First-principles data

formula, space group, functional, result
CdMnTeO6, P-31c, r2SCAN+U, electron effective mass mn* (density of states) 4.5 m_0; effective density of states in the conduction band at 300 K 2.4e+20 cm^-3; gap to the next-higher conduction band in the same spin channel 0.02 eV; energy offset to the CBM of the other spin channel 0.14 eV; effective hole mass 2.8 m_0; hole DOS effective mass 4.5 m_0
TlNiO3, P21/c, r2SCAN+U, electron effective mass in a direction tilted 16 degrees from the perpendicular to the ab plane 0.44 m_0; conduction-band effective mass along b 0.86 m_0; me* (16° from [100]) 1.8 m_0
usovite-type Ba2CaCuCr2F14, -, r2SCAN+U, mean Bader charge on barium atoms 1.77 e; mean Bader charge on calcium atoms 1.70 e; mean Bader charge on copper atoms 1.45 e; mean Bader charge on chromium atoms 2.04 e; mean Bader charge on fluorine atoms -0.77 e
BiTiWO6, C2, r2SCAN+U, volume magnetization μ0M 0.10 T
YAg2Sn2, I4/mmm, r²SCAN, ε2^inter(3 eV) 12; ε2^inter(5 eV) 6.8
C10H13ClN3O3P, P-1, r2SCAN+rVV10, formation enthalpy -0.34 eV/atom
LiY(CO3)2, C2/c, r2SCAN shifted to the HSE06 gap, 589 nm refractive index for polarization 10° off the c-axis 1.62; nb(589 nm) 1.76; refractive index at 589 nm for light polarized almost perpendicular to the bc plane 1.79
PdAu2Sn4, C2/m, r²SCAN, nearest-neighbour bond length d(Pd–Sn) 2.73 Å; nearest-neighbour bond length d(Au–Sn) 2.75 Å
TaNbB3, Cmcm, r²SCAN, nearest-neighbour B–B distance 1.80 Å; nearest-neighbour bond length d(Ta–B) 2.36 Å; nearest-neighbour bond length d(Nb–B) 2.44 Å
La3HfSb5, P63/mcm, r2SCAN+rVV10, average Bader volume of La 22.9 Å^3; average Bader volume of Hf 16.0 Å^3; average Bader volume of Sb 34.0 Å^3
PdAg7, Fm-3m, r²SCAN, reflectance at 450 nm 66 %; reflectance at 550 nm 74 %; reflectance at 633 nm 79 %; reflectance at 650 nm 80 %
K2ScUSe4, P2/m, HSE06, calculated smallest direct gap 0.74 eV